Calculated properties

rev-vdW-DF2 predicts that gallium arsenide [P6_3/mmc] has a mean carrier speed at the Fermi energy of 3.970 10⁵ m/s.

DFT (LDA) predicts that NiCu [C2/m] (-2.4% uniaxial strain along [010]) has a mean carrier speed at the Fermi energy of 2.462 10⁵ m/s, a total energy per atom referenced to zero strain of 5.024 meV/atom and a σ (uniaxial, tension positive) of -6.486 GPa.

PBE+D3(BJ) predicts that TaSbBr [P3m1] has a mean carrier speed at the Fermi energy of 5.032 10⁵ m/s.

AM05 gives L12 Cu3Ag [Pm-3m] (under biaxial strain of +2% in the (001) plane, other dimensions fixed) (remark: doubtful) a mean carrier speed at the Fermi energy of 8.732 10⁵ m/s.

DFT (r2SCAN) gives Li3Pd [I4/mmm] (remark: doubtful) a mean carrier speed at the Fermi energy of 7.543 10⁵ m/s.

DFT (PBE) predicts that AuTlSeTe [P3m1] (at 2 GPa) has a mean carrier speed at the Fermi energy of 2.671 10⁵ m/s.

DFT (LDA) gives Co2FeIn [Fm-3m] (on the lattice of Co2FeAl) a mean carrier speed at the Fermi energy of 5.742 10⁵ m/s and a highest spin moment of any atom of 2.790 μ_B.

DFT (PBEsol) predicts that L12 AuCu3 (remark: doubtful) has a mean carrier speed at the Fermi energy of 8.677 10⁵ m/s.

DFT (r2SCAN) gives Nb2CN [P3m1] (remark: doubtful) a mean carrier speed at the Fermi energy of 3.436 10⁵ m/s.

DFT (r2SCAN) predicts that alpha-nickel(II) sulfide (+2% [1-100] uniaxial strain) (remark: doubtful) has a mean carrier speed at the Fermi energy of 3.350 10⁵ m/s.

DFT (LDA) gives ordered Hf0.5Zr0.5N [P-6m2] (biaxial ε_∥ = +2.4%, (0001) plane) (remark: doubtful) a mean carrier speed at the Fermi energy of 4.545 10⁵ m/s.

DFT (PBE) gives trigonal barium disilicide (remark: doubtful) a mean carrier speed at the Fermi energy of 5.446 10⁵ m/s.

DFT (LDA) predicts that PbSiCSn [Pmm2] (at the lattice parameters of GeSiCSn) (remark: doubtful) has a mean carrier speed at the Fermi energy of 8.478 10⁵ m/s.

DFT (PBE) gives NdSn2Pb [P4/mmm] (remark: doubtful) a mean carrier speed at the Fermi energy of 1.828 10⁵ m/s.

BLYP gives Cu3Au-type Ag3Au (at the lattice parameters of Ag3In) (remark: doubtful) a mean carrier speed at the Fermi energy of 10.23 10⁵ m/s.

BLYP predicts that TiNbAl2 [P4/mmm] (remark: doubtful) has a mean carrier speed at the Fermi energy of 3.579 10⁵ m/s.

SCAN gives RuPt2Ni [P4/mmm] (-1.2% [110] uniaxial strain) (remark: doubtful) a mean carrier speed at the Fermi energy of 3.036 10⁵ m/s.

DFT (PBE) predicts that HfNbSi2 [Cmmm] (remark: doubtful) has a mean carrier speed at the Fermi energy of 4.729 10⁵ m/s.

PW91 gives delafossite PdCoO2 (-1% [11-20] uniaxial strain) a mean carrier speed at the Fermi energy of 4.576 10⁵ m/s.

DFT (r2SCAN) predicts that RhAl3 [Pm-3m] (remark: doubtful) has a mean carrier speed at the Fermi energy of 6.062 10⁵ m/s.

DFT (r2SCAN) predicts that L12 Ni3Fe [Pm-3m] (remark: doubtful) has a mean carrier speed at the Fermi energy of 3.982 10⁵ m/s.

DFT (r2SCAN) predicts that PdIr [R-3m] (biaxial ε_∥ = +2.4%, (0001) plane) has a mean carrier speed at the Fermi energy of 4.152 10⁵ m/s, a total energy per atom referenced to zero strain of 26.04 meV/atom and an average in-plane stress (tensile positive) of 11.28 GPa.

MS2 predicts that rhodium aluminide [P6_3/mmc] (remark: doubtful) has a mean carrier speed at the Fermi energy of 4.777 10⁵ m/s.

DFT (r2SCAN) predicts that IrAg3 [Pmm2] (remark: doubtful) has a mean carrier speed at the Fermi energy of 5.455 10⁵ m/s.

optB86b-vdW gives dicobalt phosphide [Fm-3m] (at the lattice parameters of Ir2P) a mean carrier speed at the Fermi energy of 3.332 10⁵ m/s and a highest spin moment of any atom of 0.000 μ_B.

DFT (r2SCAN) predicts that thulium arsenide [Fm-3m] (at the lattice parameters of TmSb) has a mean carrier speed at the Fermi energy of 1.183 10⁵ m/s, a spin polarization near the Fermi level of -86.29 % and a highest spin moment of any atom of 1.557 μ_B.

DFT (r2SCAN) gives europium digermanide [P6/mmm] a mean carrier speed at the Fermi energy of 3.365 10⁵ m/s and a highest spin moment of any atom of 6.475 μ_B.

DFT (LDA) predicts that Li2ScTa [Pmm2] (+0.75% [100] uniaxial strain) has a mean carrier speed at the Fermi energy of 3.330 10⁵ m/s, a total energy per atom referenced to zero strain of 0.212 meV/atom and a σ (uniaxial, tension positive) of 0.701 GPa.

DFT (PBE) gives gallium [Im-3m] (remark: doubtful) a mean carrier speed at the Fermi energy of 15.66 10⁵ m/s.

DFT (r2SCAN) predicts that silver [Im-3m] has a mean carrier speed at the Fermi energy of 14.45 10⁵ m/s.

MS2 predicts that alpha-zirconium (remark: doubtful) has a mean carrier speed at the Fermi energy of 3.215 10⁵ m/s.

DFT (PBEsol) predicts that ordered MnS0.5Te0.5 [R-3m] (-1.2% [0001] uniaxial strain) has a mean carrier speed at the Fermi energy of 2.349 10⁵ m/s, a highest spin moment of any atom of 3.652 μ_B, a total energy per atom referenced to zero strain of 0.588 meV/atom and a σ (uniaxial, tension positive) of -0.829 GPa.